r²SCAN predicts that Mg4Ag3 (I4/mmm, No. 139) has a theoretical energy band gap of 0.00 eV.